Pd25Ge9 (P-3), Si substituting for Ge (8-fold site), 1 in 9
functional: DFT-HSE06
remark: doubtful: it includes the strain energy of another functional's geometry
substitution energy: -0.53 eV